Simulation summary

RPBE against the same mixture gives Li2Mg5Ni3O10 (lithium magnesium nickel oxide) (No. 2) (compare: mixture) a RPBE formation energy with respect to the mixture of competing phases of 26 meV per atom.
G0W0@r2SCAN, before the exciton gives strontium borophosphate (No. 152) a theoretical G0W0 band gap without excitonic effects of 8.97 eV.
PBE gives Co2CrSi (cobalt chromium silicide) (No. 139) a theoretical energy band gap of 0.00 eV.
PBE predicts that Li3ReO5 (lithium rhenium oxide) (No. 2) has a magnetic moment of 0.00 Bohr magnetons per atom.
r2SCAN predicts that Li2PdH2 (I4/mmm) has a crystal density of 4.14 g/cm^3, an energy relative to competing phases of -37 meV per atom, a cohesive energy Ec of 2.85 eV per atom and a density of states at the Fermi level of 0.07 per eV per atom.
r2SCAN gives Be3CrN4 (beryllium chromium nitride) (No. 31) a magnetic moment of 0.00 Bohr magnetons per atom.
r2SCAN+rVV10 gives CdMnS2 (R3m) a crystal density of 4.16 g/cm^3, an energy relative to competing phases of 21 meV per atom and a cohesive energy Ec of 3.66 eV per atom.
r2SCAN+rVV10 gives Co3CrO4(OH)4 (Pm) a magnetic moment of 0.00 Bohr magnetons per atom.